Computed values

ordered InTe₀.₅Se₀.₅, 2D sheet, biaxially strained in plane by +1% by rSCAN (remark: doubtful) -> E_vac − E_CBM 4.40 eV
CdSMoO₆, 2D sheet by GGA-PBEsol -> E_vac − E_CBM 5.53 eV
Sb2Te3, sheet by RPBE -> E_vac − E_CBM 4.24 eV
ordered MoTe₁.₅S₀.₅, 2D sheet, biaxially strained in plane by +1.2% by optB88-vdW (remark: doubtful) -> E_vac − E_CBM 4.03 eV
platinum diselenide, 2D sheet, at the lattice parameters of PtS₂ by GGA-PBE -> E_vac − E_CBM 4.25 eV
BN, sheet, +1% biaxial strain in its plane by GGA-PBEsol -> E_vac − E_CBM 1.37 eV
InSb3Se6, sheet by WC (remark: doubtful) -> E_vac − E_CBM 4.73 eV
CuTe2Cl, sheet, +1.2% biaxial strain in its plane by GGA-PBEsol -> E_vac − E_CBM 4.17 eV
SnPtS₂Se₂, 2D sheet, biaxially strained in plane by +1.6% by HSE06 (remark: doubtful: the k-points may have missed a band edge, or a crossing of bands) -> E_vac − E_CBM 4.59 eV
InS, sheet by r²SCAN -> E_vac − E_CBM 4.25 eV
GeBi₂Se₂Te₂, 2D sheet, uniaxially strained in-plane by -1%, normal to a shortest lattice vector by r²SCAN (remark: doubtful) -> E_vac − E_CBM 4.37 eV
CaZnCl₄, 2D sheet, biaxially strained in plane by +3% by PBE+D4 -> E_vac − E_CBM 4.07 eV
GeInSbSe₄, 2D sheet, at the lattice parameters of GeBiSbSe₄ by LDA (remark: doubtful) -> E_vac − E_CBM 5.50 eV
lead(II) selenide, 2D sheet, uniaxially strained in-plane by +1%, normal to a shortest lattice vector by r²SCAN -> E_vac − E_CBM 3.04 eV
PtTe2, sheet by r²SCAN -> E_vac − E_CBM 4.09 eV
zirconium(IV) sulfide, 2D sheet, at the lattice parameters of ZrSe₂ by GGA-PBE -> E_vac − E_CBM 5.12 eV